First-principles data

Within r²SCAN, AuRuV2O7 (space group C2) is found to have a magnetic moment per atom of 0.09 μB per atom.

MgCoO2 (space group P3m1) was studied in PBE (remark: not the ground state), where its magnetic moment per atom equals 0.75 μB per atom.

ReMoTe4 (space group P-6m2) was studied in SCAN, where its magnetic moment per atom equals 0.14 μB per atom.

Within PBEsol, CoGe2TeO6 (space group Fm-3m) is found to have a magnetic moment per atom of 0.30 μB per atom.

Ni2FeRb3F9 (space group P63/mmc) was studied in r²SCAN, where its magnetic moment per atom equals 0.00 μB per atom.

Within rev-vdW-DF2, Ni3Mn3AsP2 (space group P-6) (+2.4% biaxial strain in (0001), no Poisson relaxation) is found to have a magnetic moment per atom of 0.78 μB per atom.

BiCo3InS2 (space group R-3m) (+3% biaxial strain in (0001), no Poisson relaxation) was studied in PBEsol, where its magnetic moment per atom equals 0.12 μB per atom.

Within PBE, Cu3Co (space group I4/mmm) is found to have a magnetic moment per atom of 0.36 μB per atom.